[HSE06 hybrid DFT] Ca3NSb (P6_3/mmc) (remark: without LO-TO splitting): top optical phonon = 614 cm-1